| Crystal | Case | Functional | Remark | Ir 4f7/2 binding energy (referenced to the Fermi level, calibrated to one measured line) [eV] | XPS chemical shift of Ir 4f7/2 from the substrate component [eV] | Initial-state component of the Ir 4f7/2 binding energy shift with respect to the substrate line [eV] | Final-state component of the Ir 4f7/2 CLS (referenced to the substrate line) [eV] |
|---|---|---|---|---|---|---|---|
| Ir(111), with a quarter layer of O in fcc hollows (2×2) | surface Ir atom (bonded to H and 12 Ir; 3.5 Å below the adsorbate-free surface's top heavy atom) beside reacted Ta(NMe2)5 (split into C10H28N5Ta (on Ir and O) and 2 × H (on Ir)), coverage 0.98 per nm² | r2SCAN ΔSCF on r2SCAN+rVV10 geometries | its lab check passed, but had no case like this; other products may be lower | 60.78 | -0.03 | -0.05 | 0.02 |